Calculated properties

trigonal K$_2$Hg$_6$Sn (P-3m1)
functional: r²SCAN+rVV10
net magnetic moment μ: 0.00 μ_B/atom